Computed values

| Compound | Method | Remark | Result |
|---|---|---|---|
| gas-phase reaction [InMe2(NMe2)]2 → 2 InMe2(NMe2) | ωB97M-V//PBE0-D3(BJ) | not checked against measurements | dissociation enthalpy at 298 K 205.4 kJ/mol; Gibbs free energy change of the reaction at 298 K and 1 bar 143 kJ/mol; Gibbs free energy change of the reaction at 500 K and 1 bar 101 kJ/mol; Gibbs free energy change of the reaction at 700 K and 1 bar 61 kJ/mol |
| gas-phase reaction [AlBr3]2 → 2 AlBr3 | PBE0-D3(BJ) | - | dissociation enthalpy at 298 K 123.9 kJ/mol; reaction entropy at 298 K and 1 bar 175 J/(mol K) |